r²SCAN gives SnSi4Ge5 in I-4 (+1% uniaxial strain along [001]) a volume of 22.7 Å³/atom.